Zr8O3N(110) slab in C2/m, terminated by 2 Zr over 2 Zr and ON by r²SCAN => work function 4.2 eV